Simulation summary

When ZnSe (F-43m) with P on 1.56% of the Se sites (3.4×10²⁰ cm⁻³) (periodic array of neutral dopants, at the undoped r2SCAN lattice, no spin-orbit coupling) is calculated with TASK on r²SCAN geometries (remark: not checked against measurements), the shift of the valence band edge on doping (aligned at the host's cores) is 0.101 eV, the spectral weight kept by the valence band edge is 81 %, the share of the valence band edge on P is 8.8 %, the shift of the conduction band edge on doping (aligned at the host's cores) is 0.035 eV, the spectral weight kept by the conduction band edge is 99 % and the share of the conduction band edge on P is 0.6 %.

When Be-substituted BP (F-43m, B-site dopant fraction 3.12%, dopant concentration 1.3×10²¹ cm⁻³) (neutral dopants on a regular lattice, r2SCAN cell of the dopant-free crystal, SOC off) is calculated with TASK on r²SCAN geometries (remark: not checked against measurements), the shift of the valence band edge on doping (aligned at the host's cores) is 0.167 eV, the spectral weight kept by the valence band edge is 95 %, the share of the valence band edge on Be is 2.6 %, the shift of the conduction band edge on doping (aligned at the host's cores) is 0.099 eV, the spectral weight kept by the conduction band edge is 98 % and the share of the conduction band edge on Be is 0.7 %.